Simulation summary

tetragonal La4Si2O7S3 (I41/amd) by r2SCAN shifted to the HSE06 gap => long-wavelength refractive index 2.14, ε_∞ 4.58, n(589 nm) 2.21, optical anisotropy Δn in the long-wavelength limit 0.012, Δn(589 nm) 0.012, Abbe number 22
tetragonal La6FeBr10 (P41) by r2SCAN+rVV10 shifted to the HSE06 gap => long-wavelength refractive index 2.62, ε_∞ 6.88, n(589 nm) 2.76, optical anisotropy Δn in the long-wavelength limit 0.027, Δn(589 nm) 0.182, direct absorption edge (α = 1 μm⁻¹) 1.31 eV
orthorhombic AgAl11O17 (Ama2) by r2SCAN shifted to the HSE06 gap => long-wavelength refractive index 1.65, ε_∞ 2.73, n(589 nm) 1.67, optical anisotropy Δn in the long-wavelength limit 0.010, Δn(589 nm) 0.012, Abbe number 68
monoclinic UOI (C2/m) by r2SCAN+rVV10 shifted to the HSE06 gap => long-wavelength refractive index 2.35, ε_∞ 5.51, n(589 nm) 2.89, optical anisotropy Δn in the long-wavelength limit 0.132, Δn(589 nm) 0.606, direct absorption edge (α = 1 μm⁻¹) 2.03 eV
orthorhombic Cr2TiO5 (Cmcm) by r2SCAN+U shifted to the HSE06 gap => long-wavelength refractive index 2.21, ε_∞ 4.90, n(589 nm) 2.30, optical anisotropy Δn in the long-wavelength limit 0.083, Δn(589 nm) 0.082, Abbe number 17
triclinic CaFeSi2O6 (P-1) by r2SCAN+U shifted to the HSE06 gap => long-wavelength refractive index 1.70, ε_∞ 2.87, n(589 nm) 1.71, optical anisotropy Δn in the long-wavelength limit 0.015, Δn(589 nm) 0.016, Abbe number 56 [measured: CaFeSi2O6 (hedenbergite, C2/c): refractive index 1.73 (at 589 nm, single value), size of the birefringence 0.025 (single crystal, at 589 nm, natural mineral, gamma minus alpha)]
monoclinic CsAsOF4 (P21/c) by r2SCAN shifted to the HSE06 gap => long-wavelength refractive index 1.50, ε_∞ 2.25, n(589 nm) 1.51, optical anisotropy Δn in the long-wavelength limit 0.023, Δn(589 nm) 0.024, Abbe number 82
tetragonal Rb2PtCl4 (P4/mmm) by r2SCAN+rVV10 shifted to the HSE06 gap => long-wavelength refractive index 1.71, ε_∞ 2.92, n(589 nm) 1.74, optical anisotropy Δn in the long-wavelength limit 0.140, Δn(589 nm) 0.153, Abbe number 35
NaGdW2O8 (I-4) by r2SCAN shifted to the HSE06 gap => long-wavelength refractive index 2.01, ε_∞ 4.06, n(589 nm) 2.06, optical anisotropy Δn in the long-wavelength limit 0.046, Δn(589 nm) 0.049, Abbe number 36
triclinic NH4(C2HO4)(C2H2O4)·2H2O (P-1) by r2SCAN+rVV10 shifted to the HSE06 gap => long-wavelength refractive index 1.57, ε_∞ 2.45, n(589 nm) 1.58, optical anisotropy Δn in the long-wavelength limit 0.180, Δn(589 nm) 0.191, Abbe number 55
tetragonal SrCuSi4O10 (P4/ncc) by r2SCAN shifted to the HSE06 gap => long-wavelength refractive index 1.56, ε_∞ 2.44, n(589 nm) 1.57, optical anisotropy Δn in the long-wavelength limit 0.025, Δn(589 nm) 0.028, Abbe number 75 [measured: refractive index 1.63 (wesselsite, at 589 nm, in the basal plane)]
monoclinic Li4SnIrO6 (C2) by r2SCAN shifted to the HSE06 gap => long-wavelength refractive index 2.22, ε_∞ 4.95, n(589 nm) 2.17, optical anisotropy Δn in the long-wavelength limit 0.479, Δn(589 nm) 1.622, direct absorption edge (α = 1 μm⁻¹) 1.72 eV
orthorhombic Na3B3O5(OH)2 (Pnma) by r2SCAN shifted to the HSE06 gap => long-wavelength refractive index 1.51, ε_∞ 2.28, n(589 nm) 1.52, optical anisotropy Δn in the long-wavelength limit 0.072, Δn(589 nm) 0.074, Abbe number 76
thiospinel FeSc2S4 by r2SCAN shifted to the HSE06 gap => long-wavelength refractive index 2.44, ε_∞ 5.97, n(589 nm) 2.60, direct absorption edge (α = 1 μm⁻¹) 2.47 eV, calculated offset of the absorption onset above the band gap 0.64 eV, direct absorption edge (α = 10 μm⁻¹) 3.31 eV
rhombohedral Sm2H4S (R-3m) by r2SCAN shifted to the HSE06 gap => long-wavelength refractive index 2.59, ε_∞ 6.71, n(589 nm) 3.02, optical anisotropy Δn in the long-wavelength limit 0.203, Δn(589 nm) 0.579, direct absorption edge (α = 1 μm⁻¹) 2.09 eV
monoclinic PbBeGeO4 (Cm) by r2SCAN shifted to the HSE06 gap => long-wavelength refractive index 1.92, ε_∞ 3.67, n(589 nm) 1.96, optical anisotropy Δn in the long-wavelength limit 0.027, Δn(589 nm) 0.034, Abbe number 31
X2-Lu2SiO5 by r2SCAN shifted to the HSE06 gap => long-wavelength refractive index 1.80, ε_∞ 3.25, n(589 nm) 1.82, optical anisotropy Δn in the long-wavelength limit 0.022, Δn(589 nm) 0.023, Abbe number 61 [measured: refractive index 1.82 (mean index)]
tetragonal SrCaSb (I4/mmm) by r2SCAN+rVV10 shifted to the HSE06 gap => long-wavelength refractive index 3.26, ε_∞ 10.6, n(589 nm) 2.67, optical anisotropy Δn in the long-wavelength limit 0.076, Δn(589 nm) 0.883, direct absorption edge (α = 1 μm⁻¹) 0.75 eV
monoclinic KBiTe2O8 (C2/c) by r2SCAN shifted to the HSE06 gap => long-wavelength refractive index 2.03, ε_∞ 4.12, n(589 nm) 2.10, optical anisotropy Δn in the long-wavelength limit 0.068, Δn(589 nm) 0.083, Abbe number 19
TlBiCoF6 (P3) by r2SCAN+U shifted to the HSE06 gap => long-wavelength refractive index 1.70, ε_∞ 2.91, n(589 nm) 1.73, optical anisotropy Δn in the long-wavelength limit 0.043, Δn(589 nm) 0.046, Abbe number 36
Ra2MnPaO6 (I4/mmm) by r2SCAN+U shifted to the HSE06 gap => long-wavelength refractive index 2.08, ε_∞ 4.34, n(589 nm) 2.14, optical anisotropy Δn in the long-wavelength limit 0.091, Δn(589 nm) 0.117, Abbe number 26
monoclinic SrCrThN4 (P21/m) by r2SCAN shifted to the HSE06 gap => long-wavelength refractive index 2.53, ε_∞ 6.40, n(589 nm) 2.71, optical anisotropy Δn in the long-wavelength limit 0.245, Δn(589 nm) 0.308, Abbe number 9.6
orthorhombic HoSCl (Pmmn) by r2SCAN+rVV10 shifted to the HSE06 gap => long-wavelength refractive index 2.09, ε_∞ 4.38, n(589 nm) 2.17, optical anisotropy Δn in the long-wavelength limit 0.176, Δn(589 nm) 0.220, Abbe number 20
monoclinic K2CeUN4 (P2/m) by r2SCAN shifted to the HSE06 gap => long-wavelength refractive index 2.42, ε_∞ 5.84, n(589 nm) 2.57, optical anisotropy Δn in the long-wavelength limit 0.520, Δn(589 nm) 0.628, Abbe number 11